zinc-blende BP, gold dopant on a boron site
functional: DD-RSH-CAM
distance from the Au atom to its nearest neighbour, P (charge -1): 2.23 Å
displacement of the Au atom from the lattice site (charge -1): 0.13 Å

cubic ordered In0.25Al0.75P [P-43m, No. 215], gold dopant on an aluminum site, chemically ordered alloy
functional: HSE06
distance from the Au atom to its nearest neighbour, P (charge +1): 2.41 Å
displacement of the Au atom from the lattice site (charge +1): 0.08 Å
distance from the Au atom to its nearest neighbour, P (charge 0): 2.44 Å
displacement of the Au atom from the lattice site (charge 0): 0.04 Å
distance from the Au atom to its nearest neighbour, P (charge -1): 2.44 Å
displacement of the Au atom from the lattice site (charge -1): 0.00 Å